Simulation summary

formula  space group  method  lowest optical-branch frequency at the BZ center (negative for an imaginary mode) [cm-1]
Pd$_{2}$RhIn$_{3}$  P$\bar{3}$m1  DFT-PBEsol  72.22